{"compound": "unsupported (112) nanosheet comprising 8 cationic layers of t-Hf0.5Zr0.5O2 (P42/nmc)", "system": "uncapped, strained -1.5% along both in-plane axes, Hf and Zr each occupying every other cation plane, face indexed on a 3.6 × 3.6 × 5.2 Å lattice", "method": "r²SCAN+rVV10", "remark": "not checked against measurements", "diagonal component of the surface stress tensor along the 4.99 Å cell edge (tension positive) [N/m]": -0.95, "shear surface stress along the 4.99 Å cell edge (absolute value) [N/m]": 0.02}